Computed values

HSE06 hybrid DFT gives the (001) facet of chiolite Al3F14Na5 (terminated by a half layer of Na over F, from the bulk band edges) an E_vac − E_CBM of -1.6 eV.

r2SCAN meta-GGA gives SrPtAs [P63/mmc] a volume per atom of 24 Å³ per atom.